Within PBE0, the (N_O–H_i) defect complex in A-type lanthanum sesquioxide is found to have an association energy for (N_O–H_i)^{0} from N_O^{-1} + H_i^{+1} (isolated defects minus complex) of 1.51 eV and an association energy for (N_O–H_i)^{-2} from N_O^{-1} + H_i^{-1} (isolated defects minus complex) of -0.04 eV. The (101) surface of RbHg2 (Imma) (ending in 2 Hg over Rb) was studied in r2SCAN, where its displacement of surface mercury atoms away from the middle of the slab equals -0.08 Å. fluorite-type nickel disilicide(100) (terminated by half a plane of Ni, with 2 Si beneath) was studied in r2SCAN, where its isotropic part of the surface stress tensor (positive for tension) equals 1.4 N/m. rhombohedral VTiO3 (R3c) was studied in r2SCAN+U, where its mean atomic volume equals 10 Å³/atom.